First-principles data

formula & case & theory & remark & d_min(Cl–La), q = -1 [angstrom] \\
\hline
C-type lanthanum oxide & chlorine at an interstitial site & r²SCAN & the guest may have taken a host atom's site & 2.62 \\